Computed values

[HSE06 on r2SCAN+rVV10 geometries] Ca-doped wurtzite ZnS with Ca on 33.3% of cation sites, zero stress, single Zn₃₂Ca₁₆S₄₈ SQS, lowest-energy unconstrained switching path found, 48 f.u. reversed: computed band gap (at the transition state) = 3.31 eV
[HSE06 on r2SCAN+rVV10 geometries] Sc/H co-substituted polar orthorhombic HfO₂, Sc at 6.25% of the cation sublattice and H at 3.12% of the anion sublattice, zero stress, single Hf₃₀Sc₂O₆₂H₂ SQS, homogeneous polarization switching via Pbcm, O ions crossing the cation planes: computed band gap (at the transition state) = 5.89 eV